DFT results

amorphous indium gallium zinc oxide with an atomic ratio of In:Ga:Zn = 2:2:1, O atom (of a hydroxyl; neighbours Zn at 1.99 Å (which has 4 O), In at 2.16 Å (6 O), In at 2.51 Å (6 O); H at 0.971 Å; 0.97 Å from the defect) at interstitial H (charge +1; as a hydroxyl; nearest metals Zn at 2.3 Å, In at 2.5 Å, Zn at 2.6 Å, In at 2.6 Å and In at 2.8 Å), 1 eV broadening, energies calibrated against the measured ZnO peak; r²SCAN with half a core hole (remark: such values missed their lab check; a learned potential made the glass); onset of the O K-edge absorption (where the cross-section reaches 0.25 Mb): 533.88 eV; centroid of the O K-edge absorption (over 528 to 548 eV): 539.84 eV; peak energy of the O K-edge absorption (1st of 2 peaks): 536.9 eV; peak energy of the O K-edge absorption (2nd of 2 peaks): 540.4 eV
[TeCl<sub>4</sub>(H<sub>2</sub>O)<sub>2</sub>](aq), geometry: octahedral, multiplicity: 1; ωB97M-V/SMD//B3LYP-D4 with no outer waters; lowest Wiberg bond order from Te to Cl: 0.51; highest Wiberg bond order from Te to Cl: 0.77; lowest Wiberg bond order from Te to water: 0.14; highest Wiberg bond order from Te to water: 0.15
β-LiAl (Fd-3m); DFT (r2SCAN) (remark: not checked against measurements); squared Drude plasma energy: 6.48 eV²
beta-Ga<sub>2</sub>O<sub>3</sub>, W-on-Ga substitution, 4i Wyckoff site, 6 O neighbours, mean distance 2.00 Å; hybrid DFT (HSE06); zero phonon line (electron capture at charge +3): 2.34 eV; relaxation energy (electron capture at charge +3): 1.07 eV; mean phonon energy (electron capture at charge +3): 82 meV; lower bound on the Huang Rhys factor (electron capture at charge +3): 13.0; classical barrier to nonradiative capture (electron capture at charge +3): 0.38 eV; emission peak if radiative (electron capture at charge +3): 1.27 eV